Calculated properties

DFT-LDA gives monoclinic AgAu3Pb intermetallic in C2/c (remark: doubtful) an average DOS within approximately ±0.2 eV of the Fermi level of 0.315 states/eV per atom. HSE12 gives tetragonal Ta2MnFeIr2Al2 in P-4m2 an average DOS within approximately ±0.2 eV of the Fermi level of 0.101 states/eV per atom, an electron spin polarization in an energy window around EF of 96.46 % and a largest local spin magnetic moment μ_spin of 1.884 μB. MS-B86bl predicts that Sr6In2O in Fm-3m (+1% uniaxial strain along [111], other dimensions held) has an average DOS within approximately ±0.2 eV of the Fermi level of 1.149 states/eV per atom. optB86b-vdW gives monoclinic platinum thallium selenide PtTlSe in C2/m an average DOS within approximately ±0.2 eV of the Fermi level of 0.177 states/eV per atom. SCAN predicts that hexagonal ScNiGa intermetallic in P-62m has an average DOS within approximately ±0.2 eV of the Fermi level of 0.682 states/eV per atom. LAK gives tetragonal barium yttrium antimonide BaYSb in I4/mmm (with the lattice vectors of BaYBi) an average DOS within approximately ±0.2 eV of the Fermi level of 1.293 states/eV per atom. r2SCAN meta-GGA gives orthorhombic manganese iron phosphide MnFe3P4 in Pmm2 an average DOS within approximately ±0.2 eV of the Fermi level of 0.688 states/eV per atom. AM05 predicts that tetragonal Os4Ni5 intermetallic in I4/mmm has an average DOS within approximately ±0.2 eV of the Fermi level of 1.229 states/eV per atom.